## monoclinic BiIn3S4 (bismuth indium sulfide) (Cc), Sn at the In position (SnIn), Wyck. 4a, frac. coords. 0.03 0.39 0.78
HSE06 results
(+/0) level relative to the valence band maximum: 1.19 eV
(+/0) level's depth below the conduction band minimum: 0.01 eV

## spurrite Ca5Si2O11C, La at the Ca position (LaCa), Wyck. 4e, frac. coords [0.04, 0.06, 0.26]
HSE06 results
(+/-) level relative to the valence band maximum: 4.96 eV
(+/-) level's depth below the conduction band minimum: 1.44 eV